Computed values

La4CoCl5 [C2/m, No. 12] was studied in r2SCAN with spin–orbit coupling, where its valence-band spin splitting equals 0.00 meV, its valence-band spin-splitting strength α_v equals 0.00 eV Å, its spin splitting Δ_CB equals 0.00 meV and its linear spin-splitting coefficient of the conduction band equals 0.00 eV Å.